Simulation summary

According to DFT-PBEsol, ThRu2Ge2 [I4/mmm] (ε_[110] = +1.6%, uniaxial) has a lowest optical phonon at the zone centre (negative if imaginary) of 88.99 cm⁻¹.